Simulation summary

Compound & Space group & Functional & Result \\
\hline
Cu$_{4}$Au$_{5}$Zn & P4/mmm, No. 123 & r²SCAN & interband part of Im ε(ω) at a photon energy of 0.5 eV 49; interband part of Im ε(ω) at a photon energy of 0.75 eV 19; interband part of Im ε(ω) at a photon energy of 1 eV 6.9; interband part of Im ε(ω) at a photon energy of 1.25 eV 3.4; interband part of Im ε(ω) at a photon energy of 1.5 eV 1.9; interband part of Im ε(ω) at a photon energy of 2 eV 4.6 \\
TlMnPuS$_{3}$ & P2$_{1}$/m, No. 11 & HSE06 & calculated electronic band gap 2.13 eV \\
YTiGe$_{4}$ & Amm2, No. 38 & r²SCAN & formation energy per atom -0.52 eV/atom \\
Nb$_{12}$PtSn$_{3}$ & Pmmm, No. 47 & r²SCAN & bulk modulus 180 GPa \\